DFT results

crystal & space group & system & functional & remark & result \\
\hline
KErTe2 & R-3m & - & DFT-PBEsol & - & average electron speed at the Fermi level 0.481 10⁵ m/s; spin polarization near E$_{F}$ -86.96 %; largest local spin magnetic moment μ$_{spin}$ 2.593 Bohr magnetons \\
chalcopyrite CuGaS$_{2}$ & I-42d & substitutional carbon impurity at the gallium site, 25% C & SCAN & - & total spin magnetic moment of the cell 1 Bohr magnetons; largest local spin magnetic moment μ$_{spin}$ 0.374 Bohr magnetons \\
LuSn$_{2}$ & Cmcm & - & r2SCAN+SOC & - & atomic volume 25.0 Å³ per atom \\
K$_{2}$Na$_{2}$CuPdS$_{4}$ & Cm & - & PET-OMAD-S (machine-learned potential) & - & bulk modulus B 36 GPa \\
MgPb$_{2}$Sn$_{3}$Te$_{6}$ & C2/m & substitutional bismuth impurity at the tin site (site 2 of 2), 11.1% Bi & DFT-HSE06 & - & calculated largest energy gap near the Fermi level 0.666 eV; calculated energy gap between occupied and unoccupied states 0.000 eV \\
Hf$_{5}$ZrAlAs$_{2}$ & Amm2 & - & DFT (LDA) & doubtful: it includes the strain energy of another functional's geometry & alloy formation enthalpy from the P-62m parent compounds Zr$_{6}$AlAs$_{2}$ and Hf$_{6}$AlAs$_{2}$ 13.77 meV atom⁻¹ \\
GaBNP (11-20) surface & P3m1 & 7.9 Å film & MS0 & - & ionization potential (IP) 5.45 eV \\
Cs$_{2}$PtI$_{2}$Br$_{2}$ & Pmm2 & - & DFT-PBEsol & - & ε$_{∞}$ (isotropic average) 3.232; directionally averaged long-wavelength refractive index 1.798 \\
Ta$_{2}$MoSi$_{2}$C$_{5}$ & P3m1 & substitutional boron impurity at the silicon site (site 1 of 2), 1 in 8 & DFT-PBEsol & - & near-Fermi-level density of states (DOS, window half-width ≈ 0.4 eV) 0.439 states/eV per atom \\
MgTi$_{2}$O$_{4}$ & Fd-3m & substitutional manganese impurity at the titanium site, 6.25% Mn & DFT-r2SCAN & doubtful & total spin magnetic moment of the cell 10.77 Bohr magnetons; largest local spin magnetic moment μ$_{spin}$ 4.305 Bohr magnetons \\
BaRh$_{2}$Sn (10-10) surface & P6$_{3}$/mmc & 11.8 Å film & DFT-HSE06 & - & calculated E$_{g}$ 0.00 eV \\
Ba$_{2}$CdP$_{2}$ (100) surface & Cmc2$_{1}$ & 8.9 Å film & DFT-HSE06 & - & E$_{vac}$ − E$_{CBM}$ 2.36 eV \\
Zr$_{5}$RuCo$_{4}$ (110) surface & P4/mmm & 9.0 Å film & HSEsol & doubtful & WF 4.07 eV \\
Ba$_{3}$Ti$_{2}$MnO$_{9}$ & P-3m1 & neutral oxygen vacancy defect (next to 1 Mn and 1 Ti), 30-atom cell & BLYP & - & calculated largest energy gap near the Fermi level 0.446 eV; calculated energy gap between occupied and unoccupied states 0.446 eV \\
Ag$_{3}$Te (0001) surface & P6$_{3}$/mmc & 4.7 Å film & DFT-PBEsol & - & near-Fermi-level density of states (DOS, window half-width ≈ 0.2 eV) 0.282 states/eV per atom \\
La2IrPt3Ga4 & C222 & In substituting for Ga (site 3 of 3), 1 in 12 & DFT-HSE06 & - & substitution energy E$_{sub}$ 1.01 eV \\
wurtz-stannite MgCu$_{2}$SiSe$_{4}$ & - & substitutional carbon impurity at the selenium site (site 3 of 3), 1 in 16 & DFT-r2SCAN & - & lattice constant a 7.884 Å; lattice constant b 6.784 Å; unit cell dimension c 6.368 Å; average distance from the dopant site to its 4 nearest neighbors 1.945 Å; lattice volume change on a per-atom basis -3.130 % \\
Ga$_{5}$Al$_{3}$N$_{4}$P$_{4}$ & R3m & neutral gallium on the aluminum site (next to 3 N and 1 P), 48-atom cell & DFT-r2SCAN & - & mean radial displacement of the defect's first coordination shell (positive outward) 0.060 Å; maximum host-atom displacement 0.067 Å \\
RbZn$_{4}$As$_{3}$ & P4/mmm & neutral fluorine interstitial, 32-atom cell & DFT-r2SCAN & - & maximum host-atom displacement 0.578 Å \\
La$_{2}$AuP$_{2}$O & C2/m & - & r2SCAN+D3(BJ) & - & formation energy -1.98 eV atom⁻¹ \\
PtS$_{2}$Cl$_{2}$ & C2/m & - & r2SCAN+D3(BJ) & - & atomic volume 20.7 Å³ per atom \\
CdHg4Se3Te2 & Imm2 & (100) surface, 6.7 Å film & DFT-PBEsol & - & γ$_{surf}$ 0.23 J/m^2 \\
ScTl$_{2}$InBr$_{6}$ & R3 & - & DD-r2SCANH & - & calculated largest energy gap near the Fermi level 4.072 eV; calculated energy gap between occupied and unoccupied states 4.072 eV \\
Hf$_{4}$VC$_{5}$ (001) surface & I4/mmm & 11.2 Å film & PET-MAD-S 1.6 (machine-learned potential) & - & γ$_{surf}$ 1.83 J/m^2 \\
LaAlNb$_{2}$O$_{8}$ & P2 & - & DFT-PBEsol & - & atomic volume 11.9 Å³ per atom \\
TaNiP & Pnma & - & DFT-PBEsol & - & formation energy -0.87 eV atom⁻¹ \\
ZrPdNiSn & F-43m & substitutional tantalum impurity at the zirconium site, 1 in 8 & r2SCAN+rVV10 & - & substitution energy E$_{sub}$ 1.46 eV \\
RhGa$_{4}$Al & I4/mcm & substitutional iron impurity at the aluminum site, 25% Fe & HISS & - & near-Fermi-level density of states (DOS, window half-width ≈ 0.4 eV) 0.292 states/eV per atom; spin polarization near E$_{F}$ 7.27 %; total spin magnetic moment of the cell 2.61 Bohr magnetons; largest local spin magnetic moment μ$_{spin}$ 3.268 Bohr magnetons \\
Hf2Pt2GaBi & I-42d & (110) surface, 8.9 Å film & DFT (LDA) & - & WF 4.33 eV \\
In2Al2N3Sb & Pm & - & DFT (LDA) & - & near-Fermi-level density of states (DOS, window half-width ≈ 0.4 eV) 0.156 states/eV per atom \\
In$_{2}$SiO$_{5}$ & P-1 & neutral oxygen vacancy defect (site 9 of 10), 32-atom cell, from the pure elements & DFT-PBEsol & - & ΔE$_{f}$ 5.02 eV \\
K$_{3}$Au$_{3}$As$_{2}$ & R-3m & substitutional lead impurity at the gold site, 1 in 12 & DFT-HSE06 & doubtful: it includes the strain energy of another functional's geometry & substitution energy E$_{sub}$ 2.15 eV \\